DFT results

According to OFR2, thorium copper antimonide (ThCu$_2$Sb$_2$) [P$\bar{3}$m1] has a density of states within about 0.2 eV of the Fermi level of 0.112 states/eV per atom.

At the hybrid DFT (HSE06) level, 8H-ZnS [P63mc] (+1.2% biaxial strain in the (11-20) plane) shows a strain normal to the (11-20) plane of -0.858 %.

According to r²SCAN+D4, SeO2 [P42/mbc] (at 4.5 GPa) has a calculated smallest direct gap of 4.072 eV.

At the DFT (r2SCAN) level, palladium selenide (Pd$_3$Se$_4$) [C2/m] (-1.5% strain along the [100] axis, no transverse cell relaxation) shows a density of states within about 0.2 eV of the Fermi level of 0.443 states/eV per atom.